First-principles data

scalar-relativistic ωB97M-V run on isolated neutral Co–Sb atom pair, lowest-energy electronic solution found, vs. two non-interacting atoms (remark: not checked against measurements) finished: interatomic potential energy U(r) at r = 1.3 Å = 41.16 eV, interatomic potential energy U(r) at r = 1.4 Å = 26.50 eV, interatomic potential energy U(r) at r = 1.5 Å = 16.66 eV, interatomic potential energy U(r) at r = 1.6 Å = 10.09 eV, interatomic potential energy U(r) at r = 1.8 Å = 2.954 eV, interatomic potential energy U(r) at r = 2 Å = 0.026 eV
scalar-relativistic MP2 run on isolated neutral Sc–Rb atom pair, lowest-energy electronic solution found, vs. two non-interacting atoms (remark: not checked against measurements) finished: interatomic potential energy U(r) at r = 0.4 Å = 2661.0 eV, interatomic potential energy U(r) at r = 0.45 Å = 1876.6 eV, interatomic potential energy U(r) at r = 0.5 Å = 1367.1 eV, interatomic potential energy U(r) at r = 0.6 Å = 792.2 eV, interatomic potential energy U(r) at r = 0.7 Å = 495.8 eV, interatomic potential energy U(r) at r = 0.8 Å = 319.3 eV
scalar-relativistic MP2 run on an isolated pair of neutral F and Bi atoms, lowest electronic state found, relative to the separate atoms (remark: not checked against measurements; lacks spin-orbit coupling, which matters here) finished: interatomic potential energy U(r) at r = 0.9 Å = 149.6 eV, interatomic potential energy U(r) at r = 1 Å = 93.78 eV, interatomic potential energy U(r) at r = 1.1 Å = 56.89 eV, interatomic potential energy U(r) at r = 1.2 Å = 33.26 eV, interatomic potential energy U(r) at r = 1.3 Å = 18.34 eV, interatomic potential energy U(r) at r = 1.4 Å = 9.031 eV
scalar-relativistic CCSD(T) run on isolated neutral Li–Br atom pair, lowest-energy electronic solution found, vs. two non-interacting atoms (remark: not checked against measurements; less sure, as one determinant describes the pair poorly) finished: interatomic potential energy U(r) at r = 0.125 Å = 5119.2 eV, interatomic potential energy U(r) at r = 0.15 Å = 3708.6 eV
scalar-relativistic CCSD(T) run on an isolated pair of neutral Cr and La atoms, lowest electronic state found, relative to the separate atoms (remark: not checked against measurements) finished: interatomic potential energy U(r) at r = 0.9 Å = 240.7 eV, interatomic potential energy U(r) at r = 1 Å = 146.9 eV, interatomic potential energy U(r) at r = 1.1 Å = 91.80 eV, interatomic potential energy U(r) at r = 1.2 Å = 58.18 eV, interatomic potential energy U(r) at r = 1.3 Å = 36.15 eV, interatomic potential energy U(r) at r = 1.4 Å = 22.27 eV
scalar-relativistic CCSD(T) run on isolated neutral Fe–Lu atom pair, lowest-energy electronic solution found, vs. two non-interacting atoms (remark: not checked against measurements) finished: interatomic potential energy U(r) at r = 0.3 Å = 10130.1 eV, interatomic potential energy U(r) at r = 0.35 Å = 6719.2 eV, interatomic potential energy U(r) at r = 0.4 Å = 4534.3 eV, interatomic potential energy U(r) at r = 0.8 Å = 359.6 eV, interatomic potential energy U(r) at r = 0.9 Å = 203.2 eV, interatomic potential energy U(r) at r = 1 Å = 118.0 eV
scalar-relativistic MP2 run on isolated neutral He–Cr atom pair, lowest-energy electronic solution found, vs. two non-interacting atoms (remark: not checked against measurements) finished: interatomic potential energy U(r) at r = 2.2 Å = 0.297 eV, interatomic potential energy U(r) at r = 2.4 Å = 0.202 eV, interatomic potential energy U(r) at r = 2.6 Å = 0.134 eV, interatomic potential energy U(r) at r = 2.8 Å = 0.087 eV
scalar-relativistic LDA run on isolated neutral Be–Zr atom pair, lowest-energy electronic solution found, vs. two non-interacting atoms (remark: not checked against measurements) finished: interatomic potential energy U(r) at r = 0.8 Å = 84.19 eV, interatomic potential energy U(r) at r = 0.9 Å = 52.22 eV, interatomic potential energy U(r) at r = 1 Å = 31.96 eV, interatomic potential energy U(r) at r = 1.1 Å = 19.36 eV, interatomic potential energy U(r) at r = 1.2 Å = 11.70 eV, interatomic potential energy U(r) at r = 1.3 Å = 7.126 eV